DFT results

At the PET-OMat-S (machine-learned potential) level, CrMnTa2V2 in P4mm shows a mixing enthalpy with respect to P4/mmm V4CrMn and P4/mmm Ta4CrMn of 29.86 meV atom⁻¹.